Calculated properties

Within PBEsol, a (001)-oriented monoclinic wolframite-type CuWO4 surface (film thickness 5.0 Å) (remark: not the ground state) is found to have a largest spin moment on one atom of 0.583 μB.

TiMo3S7Se (Pm, monoclinic) was studied in r²SCAN+D3(BJ), where its density of states within about 0.4 eV of the Fermi level equals 0.297 states/eV per atom.

Within r2SCAN, a 2D slab of WSnS4 (Cm, monoclinic) (2-layer) is found to have a density of states within about 0.2 eV of the Fermi level of 0.256 states/eV per atom.

Within PBEsol, a (100)-oriented La3Mn2N5 surface (Immm, orthorhombic) (film thickness 3.6 Å) (remark: not the ground state) is found to have a mean distance to the nearest neighbour of 2.063 Å, a distance between the film's outermost nuclei of 4.811 Å and a shortest distance between two atoms of 1.951 Å.